Calculated properties

* inward transport of chlorine atoms at the (111)-oriented rhodium surface, Cl at 1.8 atoms/nm², initial state the most stable surface site, final state the most stable site 2.15–4.3 Å beneath the surface: rev-vdW-DF2 (remark: not checked against measurements; the saddle leads to a state with a displaced host atom) attempt frequency at 300 °C 1.1e+12 s⁻¹